Fr2Se2S in Cmc21, No. 36 by PBEsol => calculated band gap 0.86 eV
MoNi4 in I4/m by HSE06 => density of states within about 0.2 eV of the Fermi level 0.611 states/eV per atom
monoclinic InSe by PBEsol on HSE06 bands + spin-orbit coupling => electron mobility at 300 K (mean over directions) 176.5 cm²/(V s), hole mobility at 300 K (mean over directions) 139.5 cm²/(V s) [experiment: InSe (hexagonal): electron mobility 900 cm²/(V s); InSe (phase not stated): hole mobility 5 cm²/(V s)]
Zn2Hg2STe2Se in Pm, No. 6 by r2SCAN => density 6.660 g/cm³, mean distance to the nearest neighbour 2.520 Å, lattice constant a 7.466 Å, lattice constant b 4.284 Å, lattice constant c 7.471 Å, β of the conventional cell 110.4 °